Calculated properties

formula & symmetry & theory & E$_{surf}$ [J/m^2] \\
\hline
Ti$_2$NbSi (310) surface & P4$_2$/n, tetragonal & DFT (r2SCAN) & 2.35 \\
Gd$_2$Rh$_2$Hg (210) surface & P4/mbm, tetragonal & r2SCAN+rVV10 & 1.49 \\
Pb$_8$Te (310) surface & I4/mmm, tetragonal & DFT (r2SCAN) & 0.25 \\
hexagonal perovskite Ba$_5$Ta$_4$O$_{15}$ (0001) surface & - & DFT (r2SCAN) & 0.69 \\